Calculated properties

Ba1 Mn1 O6 W1(11-20) surface (space group P312, no. 149), 10.2 Å thick film
functional: r²SCAN
EA: 4.5 eV

Pb5Se4Te (space group I4/mmm), (001) surface, 15.4 Å film
functional: HISS
EA: 3.8 eV